Calculated properties

r²SCAN run on SrPt2S4 (strontium platinum sulfide) (P21/m, No. 11), (100) face, terminated by S over S and 2 Pt, from the bulk band edges finished: electron affinity (EA) = 4.66 eV
r²SCAN run on Ca5Ga6O14 (calcium gallium oxide) (Cmc21, No. 36), (010) face, terminated by 2 O (out of CaO2) over O, a half-occupied layer of Ga, Ca (out of CaO2) and 2 O finished: γ_surf = 1.20 J m⁻²
r²SCAN run on La3FeGaS7 (lanthanum iron gallium sulfide) (P63, No. 173) finished: distance to the convex hull = 0.0 meV per atom, atomization energy per atom = 5.20 eV atom⁻¹, mass density = 4.64 g/cc
r²SCAN run on V2O5 (divanadium pentoxide) (C2/m, No. 12), (311) face, terminated by O over V and O finished: out-of-plane displacement of outer oxygen atoms (positive away from the slab centre) = 0.11 Å